Computed values

Compound, Symmetry, System, Functional, Lattice thermal conductivity (a) [W/(m K)], Lattice thermal conductivity (b) [W/(m K)], Lattice thermal conductivity (c) [W/(m K)]
Ca2GaAlO5, Ima2, at 600 K, r²SCAN, 3.2, 3.0, 3.3
Fe2InSnO6, P1, at 300 K, r²SCAN+U, 8.0, 8.5, 8.0